DFT results

r²SCAN+rVV10 run on YTlNaCl5 (C2/c, monoclinic) finished: n(Tl 6s) per atom summed over filled states = 2.0, barycentre of the filled part of the Tl 6s band referenced to the valence band edge Ev = -2.75 eV, n(Tl 6p) per atom summed over filled states = 0.7, n(Y 4d) per atom summed over filled states = 1.6, n(Cl 3p) per atom summed over filled states = 5.5, barycentre of the filled part of the Cl 3p band referenced to the valence band edge Ev = -1.55 eV
DFT-r2SCAN run on Sc2NiPt2Cu (Ibam) finished: n(Cu 3d) per atom summed over filled states = 9.8, occupied Cu 3d band centre relative to EF = -2.88 eV
DFT-r2SCAN run on Al5Ag5La2 (Pmmm, orthorhombic) finished: n(La 5d) per atom summed over filled states = 2.3, occupied La 5d band centre relative to EF = -2.23 eV, n(La 4f) per atom summed over filled states = 0.1, occupied La 4f band centre relative to EF = -1.94 eV, n(Ag 4d) per atom summed over filled states = 9.7, occupied Ag 4d band centre relative to EF = -5.61 eV
DFT-r2SCAN run on AlVHf (Cmcm, orthorhombic) finished: n(Hf 5d) per atom summed over filled states = 3.2, occupied Hf 5d band centre relative to EF = -1.86 eV, n(V 3d) per atom summed over filled states = 3.9, occupied V 3d band centre relative to EF = -1.16 eV, n(Al 3p) per atom summed over filled states = 2.4, occupied Al 3p band centre relative to EF = -2.51 eV
DFT-r2SCAN run on Ra2YbB2O6 (C2/m, monoclinic) finished: n(O 2p) per atom summed over filled states = 5.0, occupied O 2p band centre relative to EF = -6.87 eV
DFT-r2SCAN run on TlK6F12 (R-3, rhombohedral) finished: n(K 3p) per atom summed over filled states = 6.0, barycentre of the filled part of the K 3p band referenced to the valence band edge Ev = -9.72 eV, n(Tl 6s) per atom summed over filled states = 0.6, barycentre of the filled part of the Tl 6s band referenced to the valence band edge Ev = -4.02 eV, n(Tl 6p) per atom summed over filled states = 0.5, barycentre of the filled part of the Tl 6p band referenced to the valence band edge Ev = -1.92 eV
r²SCAN+rVV10 run on GdPoAt (Pmmn, orthorhombic) finished: n(Gd 5d) per atom summed over filled states = 1.8, barycentre of the filled part of the Gd 5d band referenced to the valence band edge Ev = -2.32 eV, n(Gd 4f) per atom summed over filled states = 7.1, barycentre of the filled part of the Gd 4f band referenced to the valence band edge Ev = -5.38 eV, n(Po 6p) per atom summed over filled states = 4.5, barycentre of the filled part of the Po 6p band referenced to the valence band edge Ev = -1.70 eV
DFT-r2SCAN run on Cr2Se3 (chromium(III) selenide) (P-1, triclinic) finished: n(Cr 3d) per atom summed over filled states = 4.7, occupied Cr 3d band centre relative to EF = -2.34 eV, n(Se 4p) per atom summed over filled states = 4.6, occupied Se 4p band centre relative to EF = -3.10 eV
r²SCAN+rVV10 run on AuPb2Br6 (P2_1/c, monoclinic) finished: n(Pb 6s) per atom summed over filled states = 2.0, barycentre of the filled part of the Pb 6s band referenced to the valence band edge Ev = -7.39 eV, n(Pb 6p) per atom summed over filled states = 1.4, n(Au 5d) per atom summed over filled states = 9.5, barycentre of the filled part of the Au 5d band referenced to the valence band edge Ev = -3.57 eV, n(Br 4p) per atom summed over filled states = 5.4
r²SCAN+U run on NpMgCa2O6 (P2_1/c, monoclinic) finished: n(Np 6d) per atom summed over filled states = 1.7, barycentre of the filled part of the Np 6d band referenced to the valence band edge Ev = -3.16 eV, n(Np 5f) per atom summed over filled states = 3.6, barycentre of the filled part of the Np 5f band referenced to the valence band edge Ev = -1.27 eV, n(O 2p) per atom summed over filled states = 4.9, barycentre of the filled part of the O 2p band referenced to the valence band edge Ev = -1.92 eV
DFT-r2SCAN run on BiTi3Te (P2_1/m, monoclinic) finished: n(Ti 3d) per atom summed over filled states = 3.0, occupied Ti 3d band centre relative to EF = -1.54 eV, n(Bi 6s) per atom summed over filled states = 1.7, occupied Bi 6s band centre relative to EF = -11.68 eV, n(Bi 6p) per atom summed over filled states = 3.7, occupied Bi 6p band centre relative to EF = -3.40 eV
DFT-r2SCAN run on BiCa3O3Cl3 (Pnma, orthorhombic) finished: n(Bi 6s) per atom summed over filled states = 1.6, barycentre of the filled part of the Bi 6s band referenced to the valence band edge Ev = -7.62 eV, n(Bi 6p) per atom summed over filled states = 1.6, barycentre of the filled part of the Bi 6p band referenced to the valence band edge Ev = -2.46 eV, n(O 2p) per atom summed over filled states = 5.2, barycentre of the filled part of the O 2p band referenced to the valence band edge Ev = -1.24 eV
r²SCAN+rVV10 run on NaAsI3 (C2/m) finished: n(As 4s) per atom summed over filled states = 1.9, barycentre of the filled part of the As 4s band referenced to the valence band edge Ev = -10.30 eV, n(As 4p) per atom summed over filled states = 2.9, n(I 5p) per atom summed over filled states = 5.3, barycentre of the filled part of the I 5p band referenced to the valence band edge Ev = -1.55 eV
r²SCAN+rVV10 run on RbAlThTe4 (P21/m) finished: n(Rb 4p) per atom summed over filled states = 6.0, barycentre of the filled part of the Rb 4p band referenced to the valence band edge Ev = -11.45 eV, n(Al 3p) per atom summed over filled states = 1.9, n(Th 6d) per atom summed over filled states = 2.3, n(Th 5f) per atom summed over filled states = 0.6, barycentre of the filled part of the Th 5f band referenced to the valence band edge Ev = -1.50 eV
DFT-r2SCAN run on Ga2ZnSc2 (P4/mbm, tetragonal) finished: n(Ga 4p) per atom summed over filled states = 2.8, occupied Ga 4p band centre relative to EF = -2.62 eV
DFT-r2SCAN run on In2Ag5F12 (C2/m, monoclinic) finished: n(Ag 4d) per atom summed over filled states = 9.8, barycentre of the filled part of the Ag 4d band referenced to the valence band edge Ev = -1.61 eV, n(In 5s) per atom summed over filled states = 0.4, barycentre of the filled part of the In 5s band referenced to the valence band edge Ev = -6.99 eV, n(In 5p) per atom summed over filled states = 0.5, barycentre of the filled part of the In 5p band referenced to the valence band edge Ev = -5.35 eV
DFT-r2SCAN run on Sn2CuMgP4 (I-4, tetragonal) finished: n(Cu 3d) per atom summed over filled states = 9.6, occupied Cu 3d band centre relative to EF = -2.72 eV, n(Sn 5s) per atom summed over filled states = 1.3, occupied Sn 5s band centre relative to EF = -7.98 eV, n(Sn 5p) per atom summed over filled states = 2.2, n(P 3p) per atom summed over filled states = 4.0
r²SCAN+rVV10 run on C14H10Br2CoN2S2 (P2/c, monoclinic) finished: n(N 2p) per atom summed over filled states = 3.6, barycentre of the filled part of the N 2p band referenced to the valence band edge Ev = -5.65 eV, n(H 1s) per atom summed over filled states = 0.7, barycentre of the filled part of the H 1s band referenced to the valence band edge Ev = -6.48 eV, n(Co 3d) per atom summed over filled states = 7.3, barycentre of the filled part of the Co 3d band referenced to the valence band edge Ev = -2.03 eV
DFT-r2SCAN run on Ga4PdIr3Y2 (P-4m2, tetragonal) finished: n(Ga 4s) per atom summed over filled states = 1.1, occupied Ga 4s band centre relative to EF = -7.25 eV, n(Ga 4p) per atom summed over filled states = 2.2, occupied Ga 4p band centre relative to EF = -3.59 eV
DFT-r2SCAN run on Au4ZrY (P4/mmm, tetragonal) finished: n(Y 4d) per atom summed over filled states = 2.3, occupied Y 4d band centre relative to EF = -3.04 eV, n(Zr 4d) per atom summed over filled states = 3.1, occupied Zr 4d band centre relative to EF = -2.96 eV, n(Au 5d) per atom summed over filled states = 9.6, occupied Au 5d band centre relative to EF = -5.10 eV
r²SCAN+rVV10 run on RbAuTe (Pmma) finished: n(Rb 4p) per atom summed over filled states = 6.0, barycentre of the filled part of the Rb 4p band referenced to the valence band edge Ev = -11.49 eV, n(Au 5d) per atom summed over filled states = 9.8, barycentre of the filled part of the Au 5d band referenced to the valence band edge Ev = -3.88 eV, n(Te 5s) per atom summed over filled states = 1.8, barycentre of the filled part of the Te 5s band referenced to the valence band edge Ev = -10.91 eV
DFT-r2SCAN run on Nb4Ta4Ti (I4/mmm, tetragonal) finished: n(Ti 3d) per atom summed over filled states = 2.8, occupied Ti 3d band centre relative to EF = -1.21 eV, n(Ta 5d) per atom summed over filled states = 4.0, occupied Ta 5d band centre relative to EF = -1.68 eV, n(Nb 4d) per atom summed over filled states = 4.3, occupied Nb 4d band centre relative to EF = -1.67 eV
DFT-r2SCAN run on Al3Zn5La2 (Ibam, orthorhombic) finished: n(La 5d) per atom summed over filled states = 2.6, occupied La 5d band centre relative to EF = -1.94 eV, n(La 4f) per atom summed over filled states = 0.1, occupied La 4f band centre relative to EF = -1.49 eV, n(Zn 3d) per atom summed over filled states = 9.9, occupied Zn 3d band centre relative to EF = -7.40 eV
DFT-r2SCAN run on CuCoLa2 (P2_1/m, monoclinic) finished: n(Cu 3d) per atom summed over filled states = 9.7, occupied Cu 3d band centre relative to EF = -3.29 eV
r²SCAN+rVV10 run on C6H6AgNO2 (P2_1/c, monoclinic) finished: n(N 2p) per atom summed over filled states = 3.7, barycentre of the filled part of the N 2p band referenced to the valence band edge Ev = -4.56 eV, n(H 1s) per atom summed over filled states = 0.6, barycentre of the filled part of the H 1s band referenced to the valence band edge Ev = -5.20 eV
DFT-r2SCAN run on Eu2Ir2GeC (Immm) finished: n(Eu 5d) per atom summed over filled states = 1.5, occupied Eu 5d band centre relative to EF = -3.32 eV, n(Eu 4f) per atom summed over filled states = 6.8, occupied Eu 4f band centre relative to EF = -0.30 eV, n(Ir 5d) per atom summed over filled states = 7.8, occupied Ir 5d band centre relative to EF = -3.26 eV
DFT-r2SCAN run on Fe3Ti5 (P4/mmm, tetragonal) finished: n(Ti 3d) per atom summed over filled states = 3.0, occupied Ti 3d band centre relative to EF = -1.69 eV, n(Fe 3d) per atom summed over filled states = 7.0, occupied Fe 3d band centre relative to EF = -1.85 eV
DFT-r2SCAN run on Al3PtPd3Ge (R3, rhombohedral) finished: n(Pd 4d) per atom summed over filled states = 9.3, occupied Pd 4d band centre relative to EF = -4.36 eV, n(Pt 5d) per atom summed over filled states = 9.0, occupied Pt 5d band centre relative to EF = -4.60 eV, n(Al 3p) per atom summed over filled states = 2.1, occupied Al 3p band centre relative to EF = -4.80 eV
DFT-r2SCAN run on IrAlBiO6 (P-31c, trigonal) finished: n(Ir 5d) per atom summed over filled states = 6.1, barycentre of the filled part of the Ir 5d band referenced to the valence band edge Ev = -5.15 eV, n(O 2p) per atom summed over filled states = 4.9, barycentre of the filled part of the O 2p band referenced to the valence band edge Ev = -3.75 eV
DFT-r2SCAN run on Sn3PO4F3 (R3, rhombohedral) finished: n(Sn 5s) per atom summed over filled states = 1.7, barycentre of the filled part of the Sn 5s band referenced to the valence band edge Ev = -3.10 eV, n(Sn 5p) per atom summed over filled states = 1.0, barycentre of the filled part of the Sn 5p band referenced to the valence band edge Ev = -3.05 eV, n(P 3p) per atom summed over filled states = 1.0, barycentre of the filled part of the P 3p band referenced to the valence band edge Ev = -5.69 eV
r²SCAN+U run on VNdO3 (P-1, triclinic) finished: n(Nd 5d) per atom summed over filled states = 1.2, barycentre of the filled part of the Nd 5d band referenced to the valence band edge Ev = -4.66 eV, n(V 3d) per atom summed over filled states = 3.1, barycentre of the filled part of the V 3d band referenced to the valence band edge Ev = -2.48 eV, n(O 2p) per atom summed over filled states = 5.0, barycentre of the filled part of the O 2p band referenced to the valence band edge Ev = -4.16 eV
DFT-r2SCAN run on AuZrGe2 (P4/nmm, tetragonal) finished: n(Zr 4d) per atom summed over filled states = 3.2, occupied Zr 4d band centre relative to EF = -2.36 eV, n(Au 5d) per atom summed over filled states = 9.6, occupied Au 5d band centre relative to EF = -4.96 eV, n(Ge 4s) per atom summed over filled states = 1.4, occupied Ge 4s band centre relative to EF = -8.53 eV